Simulation summary

At the PET-OMat-S (machine-learned potential) level, Al1 Pd2 Sr1 [R-3m] shows an elastic constant C<sub>44</sub> of 16.95 GPa, a Poisson's ratio (Hill) of 0.316, an isotropic aggregate V<sub>P</sub> of 3.732 km/s, a polycrystalline shear wave velocity of 1.935 km/s and a Debye temperature from elastic wave velocities of 228.2 K.